CHGNet 0.3.0 (machine-learned potential) run on VNbO4 (space group Pc), -0.8% biaxial strain in the (001) plane finished: total energy per atom referenced to zero strain = 0.907 meV/atom, ⟨σ∥⟩ (tension positive) = -1.603 GPa
AM05 run on Ba2TiSnO6 (space group P4/mmm), +1% biaxial strain in the (001) plane finished: total energy per atom referenced to zero strain = 2.262 meV/atom, ⟨σ∥⟩ (tension positive) = 3.027 GPa
SevenNet-l3i5 (machine-learned potential) run on Mn3NiN (space group Pm-3m), +1.5% uniaxial strain along [001] finished: total energy per atom referenced to zero strain = 0.633 meV/atom, uniaxial stress (tension positive) = 1.006 GPa
GGA-PBE run on monoclinic Sn3Ge3N8 (space group Pm, #6), +2.25% biaxial strain in the (100) plane finished: total energy per atom referenced to zero strain = 8.198 meV/atom, ⟨σ∥⟩ (tension positive) = 4.309 GPa
GGA-PBEsol run on tetragonal MgZnO2 (space group I-42d, #122), -0.5% biaxial strain in the (100) plane finished: total energy per atom referenced to zero strain = 0.204 meV/atom, ⟨σ∥⟩ (tension positive) = -0.488 GPa
GFN1-xTB (tight binding) run on 4H-SiC (space group P63mc), +0.5% uniaxial strain along [0001] finished: total energy per atom referenced to zero strain = 0.372 meV/atom, uniaxial stress (tension positive) = 2.131 GPa
GGA-PBE run on trigonal SnSiGe2 (space group P3m1, #156), -1.2% uniaxial strain along [11-20] finished: total energy per atom referenced to zero strain = 1.200 meV/atom, uniaxial stress (tension positive) = -1.181 GPa
GGA-PBEsol run on orthorhombic Zn3PSb (space group Pmm2, #25), +2.4% biaxial strain in the (001) plane, other dimensions held (remark: doubtful) finished: total energy per atom referenced to zero strain = 9.398 meV/atom
PET-OMat-S (machine-learned potential) run on indium monoselenide, 2D sheet, -2% biaxial strain in its plane finished: total energy per atom referenced to zero strain = 5.848 meV/atom, average in-plane stress (tensile positive) = -1.344 N/m
PET-OMAD-S+D3(BJ) (machine-learned potential) run on rhombohedral Ga3Al2P3As2 (space group R3m, #160), +4.5% shear strain between [0001] and [1-100] finished: total energy per atom referenced to zero strain = 4.643 meV/atom, shear stress τ = 1.572 GPa
PET-OMAD-S (machine-learned potential) run on orthorhombic W5GeSi9 (space group Imm2, #44), -3.6% uniaxial strain along [010], other dimensions held finished: total energy per atom referenced to zero strain = 22.31 meV/atom, uniaxial stress (tension positive) = -15.17 GPa
rev-vdW-DF2 run on trigonal GST-147, +2.4% biaxial strain in the (0001) plane finished: total energy per atom referenced to zero strain = 7.464 meV/atom, ⟨σ∥⟩ (tension positive) = 1.553 GPa
GGA-PBEsol run on CdMgSSe (space group P3m1), +0.75% biaxial strain in the (0001) plane finished: total energy per atom referenced to zero strain = 0.723 meV/atom, ⟨σ∥⟩ (tension positive) = 0.635 GPa
rigid-ion Morse (force field) run on Mg2GeSiO6 (space group R3), -3.6% biaxial strain in the (0001) plane, other dimensions held finished: total energy per atom referenced to zero strain = 46.07 meV/atom, ⟨σ∥⟩ (tension positive) = -23.23 GPa
GFN1-xTB (tight binding) run on Co4GeSi3 (space group R3), +1% biaxial strain in the (0001) plane finished: total energy per atom referenced to zero strain = 1.880 meV/atom, ⟨σ∥⟩ (tension positive) = 2.509 GPa
GGA-PBEsol run on rhombohedral MgHgS2 (space group R3m, #160), -3% biaxial strain in the (0001) plane finished: total energy per atom referenced to zero strain = 13.53 meV/atom, ⟨σ∥⟩ (tension positive) = -2.974 GPa
LDA run on orthorhombic PbSnSSe (space group Pmm2, #25), -2.25% biaxial strain in the (001) plane, other dimensions held finished: total energy per atom referenced to zero strain = 11.80 meV/atom, ⟨σ∥⟩ (tension positive) = -3.467 GPa
EAM (force field) run on rhombohedral NiCu4Al2 (space group R3m, #160), +0.75% biaxial strain in the (0001) plane (remark: doubtful: it relaxed to a cell whose proportions differ from the given one's by over 8%) finished: total energy per atom referenced to zero strain = 0.606 meV/atom, ⟨σ∥⟩ (tension positive) = 0.976 GPa
PET-OMat-S (machine-learned potential) run on tetragonal magnesium ferrite (space group I41/amd, #141), -1.6% uniaxial strain along [100] (remark: doubtful) finished: total energy per atom referenced to zero strain = 1.656 meV/atom, uniaxial stress (tension positive) = -2.906 GPa
GGA-PBE run on BaSrHfTiO6 (space group Pmmm), +1% biaxial strain in the (001) plane finished: total energy per atom referenced to zero strain = 2.588 meV/atom, ⟨σ∥⟩ (tension positive) = 3.173 GPa
PET-MAD-S 1.6 (machine-learned potential) run on tetragonal YSc2GaN4 (space group P4/mmm, #123), -1.5% biaxial strain in the (001) plane finished: total energy per atom referenced to zero strain = 5.780 meV/atom, ⟨σ∥⟩ (tension positive) = -5.380 GPa
r²SCAN run on cubic Si7Ge (space group P-43m, #215), +2.4% biaxial strain in the (001) plane finished: total energy per atom referenced to zero strain = 12.55 meV/atom, ⟨σ∥⟩ (tension positive) = 4.010 GPa
MACE-MPA-0 (machine-learned potential) run on In3Al2P5 (space group R3m), +2.4% uniaxial strain along [0001] finished: total energy per atom referenced to zero strain = 5.057 meV/atom, uniaxial stress (tension positive) = 2.797 GPa
GGA-PBEsol run on orthorhombic WSnO4, -1% biaxial strain in the (100) plane finished: total energy per atom referenced to zero strain = 1.848 meV/atom, ⟨σ∥⟩ (tension positive) = -1.872 GPa